Task: estimate the DFT-PBEsol result for TiCo<sub>2</sub>As<sub>2</sub> (P-3m1, No. 164).
Answer: electronic density of states near the Fermi level (within about 0.2 eV) 0.815 states/eV per atom

Task: estimate the DFT-PBEsol result for InP (P6<sub>3</sub>/mmc, No. 194).
Answer: electronic density of states near the Fermi level (within about 0.2 eV) 0.348 states/eV per atom and Fermi-surface average of v<sub>F</sub> 6.801 10⁵ m/s

Q: What does DFT (r2SCAN) give for Ti<sub>2</sub>WMn<sub>3</sub> (P4/mmm, No. 123)?
A: The electronic density of states near the Fermi level (within about 0.2 eV) is 0.439 states/eV per atom, the spin polarization around the Fermi energy is -42.66 % and the maximum spin magnetic moment on a single atom is 1.470 μ_B.

Q: What does DFT-PBEsol give for KCaNb<sub>2</sub>O<sub>6</sub> (Cmmm, No. 65) (applied [010]–[001] shear of +3%)?
A: The electronic density of states near the Fermi level (within about 0.2 eV) is 0.175 states/eV per atom, the strain energy E<sub>s</sub> is 2.586 meV atom⁻¹ and the shear component of the stress tensor is 2.291 GPa.

Task: estimate the optPBE-vdW result for Ru<sub>5</sub>Ge (Cmmm, No. 65).
Answer: electronic density of states near the Fermi level (within about 0.2 eV) 1.074 states/eV per atom

Q: What does DFT-PBEsol give for CoPd<sub>2</sub>Ni<sub>6</sub> (C2/m, No. 12)?
A: The electronic density of states near the Fermi level (within about 0.2 eV) is 1.409 states/eV per atom, the spin polarization around the Fermi energy is -77.09 % and the maximum spin magnetic moment on a single atom is 1.863 μ_B.

Q: What does SCAN give for TaTiMoPd (P4mm) (+3% shear strain between [100] and [001])?
A: The electronic density of states near the Fermi level (within about 0.2 eV) is 0.706 states/eV per atom and the Fermi-surface average of v<sub>F</sub> is 3.598 10⁵ m/s.

Q: What does PBEsol+SOC give for BaVNiP<sub>2</sub> (I-4m2, No. 119) (-2% biaxial strain parallel to (001))?
A: The electronic density of states near the Fermi level (within about 0.2 eV) is 0.541 states/eV per atom, the maximum spin magnetic moment on a single atom is 0.895 μ_B and the maximum absolute local orbital moment is 0.003 μ_B.

Q: What does r²SCAN+SOC give for CuAuSn (I4/mmm, No. 139) (under uniaxial strain of +2.4% in the [100] direction)?
A: The electronic density of states near the Fermi level (within about 0.2 eV) is 0.294 states/eV per atom.

Q: What does AM05 give for InTe (Fm-3m, No. 225)?
A: The electronic density of states near the Fermi level (within about 0.2 eV) is 0.474 states/eV per atom and the Fermi-surface average of v<sub>F</sub> is 9.789 10⁵ m/s.

Q: What does HISS give for TaW<sub>7</sub> (Immm, No. 71)?
A: The electronic density of states near the Fermi level (within about 0.2 eV) is 0.235 states/eV per atom.

Task: estimate the vdW-DF-cx result for BaLaPd<sub>2</sub>P<sub>2</sub> (P-3m1, No. 164) (-3.6% biaxial strain parallel to (0001)).
Answer: electronic density of states near the Fermi level (within about 0.2 eV) 0.295 states/eV per atom

Task: estimate the DFT (r2SCAN) result for CuPtNi<sub>2</sub>Al<sub>2</sub> (Amm2, No. 38) (under uniaxial strain of -1.6% in the [001] direction).
Answer: electronic density of states near the Fermi level (within about 0.2 eV) 0.405 states/eV per atom, strain energy E<sub>s</sub> 1.237 meV atom⁻¹ and uniaxial normal stress (compression negative) -2.044 GPa

Q: What does DFT-PBEsol give for Hf<sub>6</sub>VSb<sub>2</sub> (P-62m, No. 189)?
A: The electronic density of states near the Fermi level (within about 0.2 eV) is 0.768 states/eV per atom.

Q: What does DFT (r2SCAN) give for CoPd<sub>2</sub>PtNi<sub>4</sub> (P4/mmm, No. 123)?
A: The electronic density of states near the Fermi level (within about 0.2 eV) is 1.078 states/eV per atom, the spin polarization around the Fermi energy is -69.71 %, the maximum spin magnetic moment on a single atom is 2.159 μ_B and the atomic orbital magnetic moment (most magnetic element) is 0.069 μ_B.

Task: estimate the PBEsol+SOC result for Mo<sub>3</sub>Pt<sub>2</sub> (P6<sub>3</sub>/mmc, No. 194).
Answer: electronic density of states near the Fermi level (within about 0.2 eV) 1.249 states/eV per atom

Task: estimate the DFT (r2SCAN) result for TaSi<sub>2</sub> (Cmcm, No. 63) (in the ZrSi<sub>2</sub> lattice).
Answer: electronic density of states near the Fermi level (within about 0.2 eV) 0.407 states/eV per atom

Q: What does DFT (r2SCAN) give for Zr2TlN MAX phase?
A: The electronic density of states near the Fermi level (within about 0.2 eV) is 0.445 states/eV per atom.

Q: What does DFT (r2SCAN) give for SmSF (P4/nmm) (at 8 GPa)?
A: The electronic density of states near the Fermi level (within about 0.2 eV) is 0.770 states/eV per atom, the spin polarization around the Fermi energy is 99.57 % and the maximum spin magnetic moment on a single atom is 4.956 μ_B.

Task: estimate the DFT-PBEsol result for La<sub>2</sub>Pd<sub>3</sub>Au<sub>4</sub> (Fmmm, No. 69) (-3% biaxial strain parallel to (100), zero out-of-plane strain).
Answer: electronic density of states near the Fermi level (within about 0.2 eV) 0.380 states/eV per atom, strain energy E<sub>s</sub> 37.63 meV atom⁻¹ and mean in-plane normal stress in the tension-positive convention -11.29 GPa

Q: What does rSCAN give for FeRh<sub>2</sub>Al<sub>3</sub> (P4/mmm, No. 123) (applied [100]–[001] shear of +1.8%)?
A: The electronic density of states near the Fermi level (within about 0.2 eV) is 0.362 states/eV per atom.

Q: What does DFT (LDA) give for HfTa2C (Cmmm) (+3% uniaxial strain along [100], other dimensions held)?
A: The electronic density of states near the Fermi level (within about 0.2 eV) is 0.556 states/eV per atom and the Fermi-surface average of v<sub>F</sub> is 3.924 10⁵ m/s.

Task: estimate the DFT (LDA) result for In<sub>3</sub>Ag<sub>2</sub>Co<sub>2</sub>Sb<sub>3</sub> (P3m1, No. 156) (in the In<sub>3</sub>Cu<sub>2</sub>Co<sub>2</sub>Sb<sub>3</sub> lattice).
Answer: electronic density of states near the Fermi level (within about 0.2 eV) 0.484 states/eV per atom

Task: estimate the AM05 result for Hf<sub>3</sub>NbC<sub>3</sub>N (Amm2, No. 38) (in the Hf<sub>3</sub>ZrC<sub>3</sub>N lattice).
Answer: electronic density of states near the Fermi level (within about 0.2 eV) 0.284 states/eV per atom

Q: What does LDA (VWN) give for γ-TiAl (P4/mmm) (-1% uniaxial strain along [001])?
A: The electronic density of states near the Fermi level (within about 0.2 eV) is 0.933 states/eV per atom and the Fermi-surface average of v<sub>F</sub> is 3.587 10⁵ m/s.

Q: What does WC give for PtNi<sub>4</sub>Al<sub>5</sub> (P4/m, No. 83)?
A: The electronic density of states near the Fermi level (within about 0.2 eV) is 0.402 states/eV per atom.

Task: estimate the DFT-PBEsol result for cubic TiAl<sub>3</sub>.
Answer: electronic density of states near the Fermi level (within about 0.2 eV) 0.592 states/eV per atom and Fermi-surface average of v<sub>F</sub> 5.194 10⁵ m/s

Q: What does DFT (LDA) give for ordered NaSi<sub>0.75</sub>Ge<sub>0.25</sub> (Pmm2, No. 25) (+0.5% biaxial strain parallel to (010))?
A: The electronic density of states near the Fermi level (within about 0.2 eV) is 0.268 states/eV per atom.

Task: estimate the SCAN result for Nb6CoRh (Pm-3).
Answer: electronic density of states near the Fermi level (within about 0.2 eV) 0.662 states/eV per atom

Task: estimate the DFT-PBEsol result for tetragonal Pt<sub>2</sub>Si (+3.6% biaxial strain parallel to (100)).
Answer: electronic density of states near the Fermi level (within about 0.2 eV) 0.255 states/eV per atom, Fermi-surface average of v<sub>F</sub> 10.93 10⁵ m/s, strain energy E<sub>s</sub> 23.61 meV atom⁻¹ and mean in-plane normal stress in the tension-positive convention 6.229 GPa

Q: What does MS2 give for TaNbO (P4mm)?
A: The electronic density of states near the Fermi level (within about 0.2 eV) is 0.581 states/eV per atom.

Task: estimate the DFT-PBEsol result for La2RuFeSi4 (Amm2).
Answer: electronic density of states near the Fermi level (within about 0.2 eV) 0.565 states/eV per atom